Computed values

## Ru (ruthenium) (P6_3/mmc, No. 194), cleavage along a (0001) plane doped with Zn at Ru sites, Zn coverage 3.95 atoms nm⁻² or 1 per 4 primitive 1×1 cells, no net cell charge, cleavage through a 2.13 Å interlayer gap
r2SCAN+rVV10 on r2SCAN geometries results
remark: the same calculation in r2SCAN missed its lab check; r2SCAN probably overstates the clean faces' magnetism
change in relaxed cleavage energy per zinc atom (energy of segregation from the crystal to the cleaved surface, negative means embrittlement): -1.32 eV
relaxed (W_sep − W_sep,pure)/W_sep,pure: -12.8 %